Within HSE06 + SOC, n-type carriers in cubic perovskite SrCsF3 is found to have a thermopower S with 1e+18 carriers/cm³ at 600 K of -485 μV/K, a thermopower S with 1e+19 carriers/cm³ at 600 K of -290 μV/K and a thermopower S with 1e+20 carriers/cm³ at 600 K of -118 μV/K.

Hole carriers in KBS2 (R-3c) was studied in r2SCAN + SOC, where its thermopower S with 1e+18 carriers/cm³ at 600 K equals 640 μV/K, its thermopower S with 1e+19 carriers/cm³ at 600 K equals 442 μV/K, its thermopower S with 1e+20 carriers/cm³ at 600 K equals 248 μV/K and its thermopower S with 1e+21 carriers/cm³ at 600 K equals 80 μV/K.